{"formula": "Ti2AgNiAl2", "sg": "P-6m2", "xc": "GGA-PBEsol", "remark": "without LO-TO splitting", "top zone-centre optical mode [1/cm]": 348}